DFT results

[r2SCAN] LuMnZrF9 [P3m1]: calculated density = 3.75 g/cc, energy above the convex hull of competing phases = 56 meV per atom, cohesive energy (E_coh) = 5.58 eV per atom
[r²SCAN+U+rVV10] Rb2CuMnCl6 [Cmcm]: calculated density = 3.51 g/cc, energy above the convex hull of competing phases = 7 meV per atom, Fermi-level density of states = 0.10 per eV per atom
[r²SCAN+rVV10] NaI·2H2O [P-1]: calculated density = 2.61 g/cc, energy above the convex hull of competing phases = -6 meV per atom, cohesive energy (E_coh) = 3.38 eV per atom; vs measured: density 2.448 g/cm³ (293.95 K)
[r2SCAN] Y2Fe14Co3 [R-3m]: calculated density = 7.30 g/cc, energy above the convex hull of competing phases = 27 meV per atom, cohesive energy (E_coh) = 4.68 eV per atom, Fermi-level density of states = 0.47 per eV per atom
[r2SCAN] Au2InGa [P63/mmc]: calculated density = 11.58 g/cc, cohesive energy (E_coh) = 3.19 eV per atom, Fermi-level density of states = 0.36 per eV per atom
[r2SCAN] K3Al2F9 [P4/mmm]: calculated density = 2.86 g/cc, energy above the convex hull of competing phases = 69 meV per atom, cohesive energy (E_coh) = 4.76 eV per atom
[r²SCAN+rVV10] Li2Mn(OH)6 [P31c]: calculated density = 2.73 g/cc, energy above the convex hull of competing phases = 48 meV per atom, cohesive energy (E_coh) = 4.03 eV per atom
[r2SCAN] LiAuF4 (lithium tetrafluoroaurate) [C2/m]: calculated density = 5.98 g/cc, energy above the convex hull of competing phases = 24 meV per atom, cohesive energy (E_coh) = 3.31 eV per atom
[PBEsol] Pd3H2 [P-3m1]: calculated density = 11.00 g/cc, Fermi-level density of states = 0.31 per eV per atom
[r2SCAN] Cs2PdI4Br2 [I4/mmm]: calculated density = 4.78 g/cc, energy above the convex hull of competing phases = 10 meV per atom, cohesive energy (E_coh) = 2.48 eV per atom
[r2SCAN] Re3Fe [P63/mmc]: calculated density = 18.44 g/cc, energy above the convex hull of competing phases = 75 meV per atom, cohesive energy (E_coh) = 6.75 eV per atom, Fermi-level density of states = 0.83 per eV per atom
[r2SCAN] Th2Co2Al [C2/c]: calculated density = 10.40 g/cc, energy above the convex hull of competing phases = 59 meV per atom, cohesive energy (E_coh) = 5.25 eV per atom, Fermi-level density of states = 0.83 per eV per atom